DFT (PBEsol) predicts that MgCu2GeO4 (P2/m, No. 10) has a theoretical bandgap of 0.93 eV.
DFT (r2SCAN) gives TlAu3S2 (Ima2) a bulk modulus B of 34 GPa.
hybrid DFT (HSE06) gives InCl2F (Immm, No. 71) a theoretical bandgap of 4.77 eV.
DFT (r2SCAN) gives IrGa3 (P42/mnm) a theoretical Eg^dir of 0.19 eV.
DFT (r2SCAN) predicts that Bi2SrLi2Na2 (R-3m, No. 166) has a theoretical EP at the smallest direct gap of 5.08 eV.
r2SCAN+U predicts that TaNi2Bi3O9 (P3c1, No. 158) has a ρ of 9.19 g cm⁻³ and a formation energy with respect to competing phases of 57 meV/atom.
Boltzmann equation in r2SCAN+rVV10 gives InSiS3 (P-31m, No. 162) a Wigner coherence term as a fraction of the total lattice thermal conductivity at 300 K (r2SCAN, Boltzmann transport) of 2.67 %, a κph anisotropy ratio (max/min, 300 K, r2SCAN-BTE) of 3.24, a minimum principal component of κph(300 K) from the BTE at the r²SCAN level of 2.13 W/mK, a r2SCAN BTE mode-averaged phonon linewidth normalized by frequency at 300 K of 1.87 % and a r²SCAN+rVV10 κl,avg at T = 300 K of 5.3 W/mK.
DFT (r2SCAN) predicts that a (0 1 0)-oriented surface of Cu2SiTe3 (Pnma, No. 62) has an E_vac − E_VBM of 4.68 eV.
In the lab, ScAlO3 (Pnma) shows a shear modulus of 140 GPa (perovskite, isotropic aggregate value). DFT (r2SCAN) predicts that scandium aluminate perovskite has a shear modulus μ of 132 GPa and an elastic modulus of 331 GPa.
r2SCAN+rVV10 predicts that MgAl2GeAs4 (I-4) has a formation energy from the elements of -0.45 eV/atom.
phonons alone in r2SCAN, at 300 K predicts that Zr3TiNbBeB9 (P3m1) has an electronic mean free path ℓ at T = 300 K calculated with r²SCAN of 35.6 nm.
DFT (PBEsol) gives InPt2Hf2Sb (P-4m2, No. 115) a shear modulus μ of 67 GPa and an elastic modulus of 174 GPa.
hybrid DFT (HSE06) gives Cs2BrCl5 (P21/m, No. 11) a theoretical Eg^dir of 3.81 eV and a theoretical band-gap energy (incl. SOC) of 3.71 eV.
DFT (r2SCAN) predicts that Cr3SnS8 (R-3m) has a theoretical bandgap of 0.00 eV.
DFT (r2SCAN) predicts that GeRe2O6 (P42/mnm, No. 136) has a net spin moment of 0.00 μB per atom.
As measured, ZnS (sphalerite, F-43m) has a formation enthalpy of -206 kJ/mol (298 K). r2SCAN+rVV10 predicts that 15R-zinc sulphide has a formation energy from the elements of -0.97 eV/atom.